Calculated properties

- AmSiO4 (space group I41/amd): r2SCAN meta-GGA (remark: the magnetic order is undecided) net spin moment 0.8 Bohr magnetons per atom
- RbAc4Sb3S2 (space group R3m): r2SCAN+rVV10 net spin moment 0.0 Bohr magnetons per atom
- CsAu<sub>3</sub>Ga<sub>4</sub> intermetallic (space group P4/mmm), (001) slab: r2SCAN+rVV10 surface energy σ 0.4 J m-2
- ZnIn10Al8SiP20 (space group P1), (10-1) surface: r2SCAN+rVV10 surface energy σ 1.2 J m-2
- NiRuPt<sub>4</sub> intermetallic (space group P3m1), (0001) slab, slab: large: RPBE E<sub>ads</sub>(O) from RPBE 1.94 eV, ΔE_OH* (RPBE) 1.20 eV, ΔE_O* − ΔE_OH* from RPBE 0.74 eV
- Rb5AuSe2 (space group I4/mcm): HSE06 hybrid DFT calculated energy gap 0.9 eV
- Hf2MoC3 (space group C2/m), (10-1) surface: r2SCAN meta-GGA work function Φ 3.5 eV
- gallium oxide (Ga<sub>3</sub>O<sub>4</sub>) (space group Cm): a learned potential, on a structure that the potential relaxed and DFT didn't MLIP-relaxed volume (no DFT relaxation) 11.73 Å³ per atom, MLFF formation energy E<sub>form</sub> of the MLFF-optimised structure without DFT re-optimisation -2.023 eV per atom, MLIP energy above competing phases (MLIP-relaxed structure, no DFT relaxation) 147 meV atom⁻¹
- N<sub>6</sub>O<sub>3</sub>Zr<sub>8</sub>(0001) surface (space group R-3m): r2SCAN meta-GGA surface energy σ 0.1 J m-2
- scandium selenide (Sc<sub>2</sub>Se<sub>3</sub>) (space group R-3m): HSE06 hybrid DFT calculated energy gap 2.0 eV [lab value: Sc2Se3 (Fddd): band gap = 2.13 eV]
- As<sub>2</sub>O<sub>13</sub>Zr<sub>4</sub>(20-1) surface (space group C2): r2SCAN meta-GGA surface energy σ 0.6 J m-2
- rubidium mercury cadmium telluride (Rb<sub>2</sub>HgCd<sub>2</sub>Te<sub>4</sub>) (space group I222): r2SCAN+rVV10 enthalpy of formation -0.7 eV per atom